Task: estimate the DFT-PBEsol result for orthorhombic PZT 50/50 in #38 (under biaxial strain of +0.75% in the (001) plane).
Answer: d_max from Pb to its first coordination shell 3.002 Å and εzz (z normal to the (001) plane) -1.034 %

Q: What does DFT-PBE give for Li2In3Sn2Pb in Pmmm (-0.75% biaxial strain in the (001) plane)?
A: The d_max from Pb to its first coordination shell is 3.360 Å and the εzz (z normal to the (001) plane) is 0.898 %.

Q: What does rev-vdW-DF2 give for orthorhombic Pb₄SSe₂Te in #25 (under biaxial strain of -3% in the (001) plane)?
A: The d_max from Pb to its first coordination shell is 3.642 Å and the εzz (z normal to the (001) plane) is 2.431 %.

Q: What does DFT-r2SCAN give for orthorhombic cesium lead bromide (uniaxial [100] strain of -1%)?
A: The d_max from Pb to its first coordination shell is 3.240 Å and the mean transverse strain ε_trans is 0.327 %.

Task: estimate the DFT-PBEsol result for orthorhombic SnPb₂S₂Se in #44.
Answer: d_max from Pb to its first coordination shell 3.053 Å

Task: estimate the DFT-r2SCAN result for orthorhombic KScPb₂O₆ (potassium scandium lead oxide) in #38 (pressurized to 12 GPa).
Answer: d_max from Pb to its first coordination shell 2.153 Å and ΔV/V0 -9.418 %

Task: estimate the DFT-PBEsol result for monoclinic PbSbS₂Br in #12 (uniaxial [100] strain of -1%).
Answer: d_max from Pb to its first coordination shell 2.978 Å and mean transverse strain ε_trans 0.314 %

Q: What does DFT-PBE give for monoclinic Pb₂SSe in #11 (uniaxial [001] strain of -2.4%)?
A: The d_max from Pb to its first coordination shell is 3.106 Å and the mean transverse strain ε_trans is 0.820 %.